{"compound": "monoclinic Ba4Pt2Ga3", "space_group": "C2/m", "method": "r2SCAN", "elastic constant (C44) [GPa]": 15.5, "elastic constant (C55) [GPa]": 17.9, "elastic constant (C66) [GPa]": 18.0, "elastic constant (C15) [GPa]": -0.3, "elastic constant (C25) [GPa]": -4.8, "elastic constant (C35) [GPa]": 7.4}
{"compound": "LaPd2Au2Zn", "space_group": "Cmmm", "method": "r2SCAN", "field gradient Vzz (La) [×10²¹ V/m²]": 12.9, "field gradient's asymmetry (La)": 0.23, "quadrupole coupling size (La) [MHz]": 64.4, "highest NQR line (La) [MHz]": 13.7, "field gradient Vzz (Pd) [×10²¹ V/m²]": 9.67, "field gradient's asymmetry (Pd)": 0.55}
{"compound": "monoclinic C6H17Ag2N3O5S2", "space_group": "P2_1", "method": "r2SCAN+rVV10", "calculated least direct gap [eV]": 2.53}
{"compound": "orthorhombic BaZnOS (barium zinc oxysulfide)", "space_group": "Pca2_1", "method": "r2SCAN", "hole mass (along c) [m_e]": 0.43, "hole mass (along b) [m_e]": 2.7, "hole mass (along a) [m_e]": 24}
{"compound": "monoclinic RbAg2IBr2", "space_group": "P2_1/m", "method": "r2SCAN+rVV10", "field gradient Vzz (I) [×10²¹ V/m²]": 29.4, "field gradient's asymmetry (I)": 0.26, "quadrupole coupling size (I) [MHz]": 490, "highest NQR line (I) [MHz]": 145}
{"compound": "hexagonal Hf2GaN", "space_group": "P6_3/mmc", "method": "r2SCAN", "quadrupole coupling size (Ga) [MHz]": 61.0, "highest NQR line (Ga) [MHz]": 30.5, "field gradient Vzz (N) [×10²¹ V/m²]": -0.19, "field gradient's asymmetry (N)": 0.00, "quadrupole coupling size (N) [MHz]": 0.093, "highest NQR line (N) [MHz]": 0.070}
{"compound": "LiVSeS", "space_group": "P-3m1", "method": "r2SCAN", "electron density of states mass [m_e]": 3.2, "effective density of conduction states at 300 K [per cm³]": 1.4e+20, "distance to the next conduction band of its spin [eV]": 0.01, "hole mass [m_e]": 3.3, "hole density of states mass [m_e]": 6.5, "effective density of valence states at 300 K [per cm³]": 4.2e+20}
{"compound": "orthorhombic Nb3Rh4In", "space_group": "Pmma", "method": "r2SCAN", "resistivity times mean free path along worst axis [×10⁻¹⁶ Ω m²]": 21.9}
{"compound": "rhombohedral Y2Cu15Al2", "space_group": "R-3m", "method": "r2SCAN", "mean Bader charge (Y) [e]": 1.76, "mean Bader charge (Cu) [e]": -0.37, "mean Bader charge (Al) [e]": 1.00}
{"compound": "monoclinic Fr2UF7", "space_group": "C2/c", "method": "r2SCAN+U", "electron density of states mass [m_e]": 27, "effective density of conduction states at 300 K [per cm³]": 3.5e+21, "distance to the next conduction band of its spin [eV]": 0.22, "hole density of states mass [m_e]": 26, "effective density of valence states at 300 K [per cm³]": 3.3e+21, "distance to the next valence band of its spin [eV]": 1.64}
{"compound": "tetragonal SrCaBi", "space_group": "P4/nmm", "method": "r2SCAN+rVV10", "field gradient Vzz (Sr) [×10²¹ V/m²]": -1.56, "field gradient's asymmetry (Sr)": 0.00, "quadrupole coupling size (Sr) [MHz]": 11.5, "highest NQR line (Sr) [MHz]": 1.91, "field gradient Vzz (Ca) [×10²¹ V/m²]": -1.12, "field gradient's asymmetry (Ca)": 0.00}
{"compound": "tetragonal K4AcPu3O12", "space_group": "I4/mmm", "method": "r2SCAN", "electron mass (in the ab plane) [m_e]": 4.7}
{"compound": "Na3CrV2S6", "space_group": "C2/m", "method": "r2SCAN", "electron density of states mass [m_e]": 1.8, "effective density of conduction states at 300 K [per cm³]": 6e+19, "distance to the next conduction band of its spin [eV]": 0.45, "distance to the conduction bottom of the other spin [eV]": 0.95, "hole mass [m_e]": 1.6, "hole density of states mass [m_e]": 2.8}
{"compound": "monoclinic Y6SnGe2Te3", "space_group": "C2/m", "method": "r2SCAN+rVV10", "reflectance (450 nm) [%]": 34, "reflectance (550 nm) [%]": 36, "reflectance (633 nm) [%]": 38, "reflectance (650 nm) [%]": 39}
{"compound": "LiPtCl4", "space_group": "C2/c", "method": "r2SCAN+rVV10", "hole density of states mass [m_e]": 12, "effective density of valence states at 300 K [per cm³]": 9.9e+20, "distance to the next valence band of its spin [eV]": 0.00}
{"compound": "BaSrSi", "space_group": "Pnma", "method": "r2SCAN", "gap slope with pressure [meV/GPa]": -56.3, "calculated gap slope with log volume [eV]": 1.63, "calculated least direct gap slope with log volume [eV]": 1.63, "hydrostatic bulk modulus [GPa]": 29.0}